{"compound": "amorphous SiO2 with 4.1 OH per nm²", "system": "reaction O-H* + HfCp2Me2 → O-Hf(C5H5)2Me* + CH4 (HfCp2Me2 = bis(cyclopentadienyl)dimethylhafnium) at a full inhibitor layer of butylphosphonic acid (bound by BuPO3H2 + OH* → PC4H10O3* + H2O; 3.4 per nm²), 1.45 nm² cell, gas at 10 Pa", "method": "transition-state theory on rev-vdW-DF2//r2SCAN+rVV10", "remark": "not checked against measurements; from a constrained structure, not a true saddle; one patch of a glass that a learned potential made; the slab has a lower form; with estimated vibrations", "common logarithm of the forward reaction rate coefficient (per second, from the adsorbed state) at 250 °C": -21.8}
{"compound": "amorphous Al₂O₃ with 7.2×10¹⁴ OH/cm²", "system": "reaction Mo(CO)6 → Mo(CO)5* + CO at a full inhibitor layer of HCOOH (bound by HCOOH + OH* → CHO2* + H2O; 4.5 per nm²), 1.11 nm² supercell, gas pressure 10 Pa", "method": "transition-state theory on rev-vdW-DF2//r2SCAN+rVV10", "remark": "not checked against measurements; from a constrained structure, not a true saddle; one patch of a glass that a learned potential made; the slab has a lower form; with estimated vibrations", "common logarithm of the forward reaction rate coefficient (per second, from the adsorbed state) at 250 °C": -11.6}
{"compound": "bare Mo(110)", "system": "reaction [C2H3O]* + Hf(NMe2)4 → NMe2* + [C2H3O]Hf(NMe2)3* (Hf(NMe2)4 = tetrakis(dimethylamido)hafnium) at a full inhibitor layer of acetic acid (bound by AcOH → C2H3O* + O* + ½ H2; 3.9 per nm²), 1.54 nm² cell, gas at 10 Pa", "method": "transition-state theory on rev-vdW-DF2//r2SCAN+rVV10", "remark": "not checked against measurements; with estimated vibrations", "common logarithm of the forward reaction rate coefficient (per second, from the adsorbed state) at 250 °C": -0.3}
{"compound": "bare Ru(0001)", "system": "reaction HfCpCl3 → C5H4Cl3Hf* + H* (by C-H scission; HfCpCl3 = trichloro(cyclopentadienyl)hafnium) at a full inhibitor layer of acetic acid (bound by AcOH → C2H3O2* + ½ H2; 7.6 per nm²), 1.57 nm² cell, gas at 10 Pa", "method": "transition-state theory on rev-vdW-DF2//r2SCAN+rVV10", "remark": "not checked against measurements; a surface atom is drawn up, over an unknown barrier; from a constrained structure, not a true saddle; the inhibitors move aside, over an unknown barrier; with estimated vibrations", "common logarithm of the forward reaction rate coefficient (per second, from the adsorbed state) at 250 °C": -50.3}
{"compound": "bare (110) face of tungsten", "system": "reaction HfCp(NMe2)3 → Hf(C5H5)(NMe2)2* + NMe2* (HfCp(NMe2)3 = (cyclopentadienyl)tris(dimethylamido)hafnium) at a full inhibitor layer of butanal (bound by butanal → C4H7O* + ½ H2; 4.0 per nm²), 1.48 nm² supercell, gas pressure 10 Pa", "method": "transition-state theory on rev-vdW-DF2//r2SCAN+rVV10", "remark": "not checked against measurements; from a constrained structure, not a true saddle; the inhibitors move aside, over an unknown barrier; with estimated vibrations", "common logarithm of the forward reaction rate coefficient (per second, from the adsorbed state) at 250 °C": -28.0}
{"compound": "disordered RuO₂ layer on Ru(0001), with 3.8 OH per nm² (a model of ruthenium's native oxide)", "system": "reaction H2 → H* + H*, 1.57 nm² supercell, gas pressure 10 Pa", "method": "transition-state theory on rev-vdW-DF2//r2SCAN+rVV10", "remark": "r2SCAN+rVV10 missed its lab check on barriers; its electronic state is in doubt; one patch of a glass that a learned potential made; with estimated vibrations", "common logarithm of the forward reaction rate coefficient (per second, from the adsorbed state) at 250 °C": 13.0}
{"compound": "AlN(0001) fully covered by NH₂ and NH₃ in a 3:1 ratio, one per top Al site", "system": "reaction N-H* + RuCpEt(CO)2 → N-Ru(C5H5)(CO)2* + C2H6 (RuCpEt(CO)2 = dicarbonyl(cyclopentadienyl)(ethyl)ruthenium), 1.00 nm² supercell, gas pressure 10 Pa", "method": "transition-state theory on ωB97M-V//r2SCAN+rVV10", "remark": "r2SCAN+rVV10 missed its lab check on sticking probabilities; a lower path may exist; the polar slab has an unscreened field; with estimated vibrations", "common logarithm of the forward reaction rate coefficient (per second, from the adsorbed state) at 250 °C": -14.0}
{"compound": "amorphous Si₃N₄ with 4.3×10¹⁴ cm⁻² NH₂ and 4.3×10¹⁴ cm⁻² NH", "system": "reaction Hf(NEtMe)4 → HfC12H32N4* (in which the surface's N-Si bond parts; Hf(NEtMe)4 = tetrakis(ethylmethylamido)hafnium), 2.33 nm² supercell, gas pressure 10 Pa", "method": "transition-state theory on HSE06-D3(BJ)//r2SCAN+rVV10", "remark": "r2SCAN+rVV10 missed its lab check on sticking probabilities; its edge-sharing tetrahedra may be unusually reactive; one patch of a glass that a learned potential made; other bonds change too; the slab has a lower form; with estimated vibrations", "common logarithm of the forward reaction rate coefficient (per second, from the adsorbed state) at 250 °C": -1.3}
{"compound": "bare TiN(100) slab", "system": "reaction HfCl4 → HfCl4* (between the inhibitors) at a full inhibitor layer of butanal (bound by butanal → C4H7O* + ½ H2; 5.6 per nm²), less one molecule per cell,, 1.78 nm² supercell, gas pressure 10 Pa", "method": "transition-state theory on optB88-vdW//r2SCAN+rVV10", "remark": "not checked against measurements; from a constrained structure, not a true saddle; the top may be a constrained point on the way into the layer; with estimated vibrations", "common logarithm of the forward reaction rate coefficient (per second, from the adsorbed state) at 250 °C": 10.6}
{"compound": "native oxide of tungsten, modeled as amorphous WO₃ with 4.1 OH per nm²", "system": "reaction MoCl5 → MoCl4* + Cl* at a full inhibitor layer of butylphosphonic acid (bound by BuPO3H2 + OH* → PC4H10O3* + H2O; 1.4 per nm²), less one molecule per cell,, 1.46 nm² supercell, gas pressure 10 Pa", "method": "transition-state theory on rev-vdW-DF2//r2SCAN+rVV10", "remark": "not checked against measurements; an unconfirmed saddle; one patch of a glass that a learned potential made; with estimated vibrations", "common logarithm of the forward reaction rate coefficient (per second, from the adsorbed state) at 400 °C": 12.5}
{"compound": "amorphous TiO₂ with 4.1×10¹⁴ OH/cm²", "system": "reaction MoCl5 → MoCl4* + Cl* at a full inhibitor layer of (dimethylamino)trimethylsilane (bound by SiMe3(NMe2) + H* → SiC3H9* + C2H7N; 3.4 per nm²), less one molecule per cell,, 1.46 nm² supercell, gas pressure 10 Pa", "method": "transition-state theory on HSE06-D3(BJ)//r2SCAN+rVV10", "remark": "not checked against measurements; from a constrained structure, not a true saddle; one patch of a glass that a learned potential made; with estimated vibrations", "common logarithm of the forward reaction rate coefficient (per second, from the adsorbed state) at 400 °C": 11.0}
{"compound": "amorphous Ta₂O₅ with 4.7×10¹⁴ OH/cm²", "system": "reaction HfCp2Me2 → Hf(C5H5)2Me* + Me* (HfCp2Me2 = bis(cyclopentadienyl)dimethylhafnium), 1.27 nm² supercell, gas pressure 10 Pa", "method": "transition-state theory on ωB97M-V//r2SCAN+rVV10", "remark": "r2SCAN+rVV10 missed its lab check on sticking probabilities; one patch of a glass that a learned potential made; the slab has a lower form; with estimated vibrations", "common logarithm of the forward reaction rate coefficient (per second, from the adsorbed state) at 250 °C": 4.9}
{"compound": "Ge(100)-(2×1), with one H on each dimer atom", "system": "reaction Ge-H* + PH3 → Ge-PH2* + H2, 1.28 nm² cell, gas at 10 Pa", "method": "transition-state theory on ωB97M-V//r2SCAN+rVV10", "remark": "r2SCAN+rVV10 missed its lab check on sticking probabilities; with estimated vibrations", "common logarithm of the forward reaction rate coefficient (per second, from the adsorbed state) at 250 °C": -12.5}
{"compound": "bare Cu(111)", "system": "reaction Co(CO)3(NO) → Co(CO)3* + NO*, 0.88 nm² cell, gas at 10 Pa", "method": "transition-state theory on optB88-vdW//r2SCAN+rVV10", "remark": "r2SCAN+rVV10 missed its lab check on sticking probabilities; a structure isn't fully relaxed; with estimated vibrations", "common logarithm of the forward reaction rate coefficient (per second, from the adsorbed state) at 250 °C": 10.8}
{"compound": "amorphous Si₂N₂O functionalized with NH₂ at 1.7/nm², OH at 3.4/nm² and NH at 3.4/nm²", "system": "reaction O-H* + Si3H8 → O-SiH2(SiH3)* + SiH4, 1.18 nm² supercell, gas pressure 10 Pa", "method": "transition-state theory on rev-vdW-DF2//r2SCAN+rVV10", "remark": "this method missed its lab check on sticking probabilities; its edge-sharing tetrahedra may be unusually reactive; one patch of a glass that a learned potential made; the slab has a lower form; with estimated vibrations", "common logarithm of the forward reaction rate coefficient (per second, from the adsorbed state) at 250 °C": -2.7}
{"compound": "amorphous HfO₂ with 6.7×10¹⁴ OH/cm²", "system": "reaction O-[C6H11]* + Ru(EtCp)2 → O-Ru(EtCp)* + [C6H11]EtCp (Ru(EtCp)2 = bis(ethylcyclopentadienyl)ruthenium) at a full inhibitor layer of 3-hexyne (bound by hexyne + H* → C6H11*; 2.5 per nm²), less one molecule per cell,, 1.19 nm² supercell, gas pressure 10 Pa", "method": "transition-state theory on ωB97M-V//r2SCAN+rVV10", "remark": "not checked against measurements; crowded by its periodic images; one patch of a glass that a learned potential made; with estimated vibrations", "common logarithm of the forward reaction rate coefficient (per second, from the adsorbed state) at 250 °C": -24.7}